Task: estimate the HSE06 result for a Ti-for-Si substitution next to a C interstitial (Ti_Si–C_i) in 4H-SiC (4H polytype, charge +1, spin 1/2, on the quasi-cubic site of Si, about Cs symmetry, nucleus: C with 4 Si at 1.87 to 1.89 Å, 3.05 Å from the atom with the most spin, mean of 2 alike) (remark: this charge is never the stable one).
Answer: ¹³C isotropic hyperfine parameter a_iso 10.4 MHz, dipolar ¹³C hyperfine coupling constant T (A∥ = a_iso + 2T) 1.89 MHz, net spin within the atom's Voronoi cell 0.017 electrons, PAW-sphere s spin population of the atom 0.002 electrons and PAW-sphere p spin population of the atom 0.009 electrons

Task: estimate the PBEsol on HSE06 geometries result for substitutional Ni (Ni_C) in cubic C (Fd-3m, no. 227) (charge -2, spin 1, about C3v symmetry, nucleus: C with 4 C at 1.53 to 1.55 Å, 3.92 Å from the atom with the most spin, mean of 6 alike).
Answer: ¹³C isotropic hyperfine parameter a_iso 14.7 MHz, dipolar ¹³C hyperfine coupling constant T (A∥ = a_iso + 2T) 1.38 MHz and net spin within the atom's Voronoi cell 0.022 electrons